{"formula": "IrSi (iridium monosilicide)", "sg": "P213", "case": "+1% uniaxial strain along [001], other dimensions held", "xc": "CHGNet 0.3.0 (machine-learned potential)", "strain-induced change in total energy [meV atom⁻¹]": 0.673, "uniaxial normal stress (compression negative) [GPa]": 1.639}